First-principles data

Crystal  System  Theory  Remark  Result
pristine (110) facet of Mo  ordered monolayer of the thiol C18H38S (R-SH → RS* + ½ H2, R = octadecyl), coverage 4.09 molecules nm⁻², 2 per surface cell  r2SCAN+rVV10 on rev-vdW-DF2 geometries  this kind of calculation missed its lab check; such changes were mostly too negative  work function shift relative to the uncoated surface -2.03 eV
gas-phase reaction HfEt(NMe2)3 → HfH(NMe2)3 + C2H4  -  transition-state theory on PBE0-D3(BJ)  not checked against measurements  decadic logarithm of k∞ in s⁻¹ at a temperature of 200 °C -3.9; decadic logarithm of k∞ in s⁻¹ at a temperature of 300 °C -1.0; decadic logarithm of k∞ in s⁻¹ at a temperature of 400 °C 1.1